First-principles data

- Sr₂CuIn₃ (No. 69): r2SCAN interband ε2 (0.5 eV) 47, interband ε2 (0.75 eV) 31, interband ε2 (1 eV) 26, interband ε2 (1.25 eV) 21, interband ε2 (1.5 eV) 17, interband ε2 (2 eV) 13